LAK on r²SCAN geometries gives an O atom (bonded to 1 In and 3 Zn; 3.11 Å from the defect) at an O vacancy holding one H (charge -1; as H on metal; the missing O was bonded to 2 In and 2 Zn; nearest metals Zn at 2.1 Å, In at 2.2 Å, In at 2.3 Å, Zn at 2.3 Å and Ga at 3.4 Å) in reduced-density amorphous InGaZnO4 (ρ = 5.24 g cm⁻³) (remark: such values missed their lab check; a learned potential made the glass; it may ionize in a larger cell; metals trap two of the electrons, and in HSE06 such forms are almost never as stable as charge +1) a quadrupole coupling C_Q of ¹⁷O of 1.97 MHz.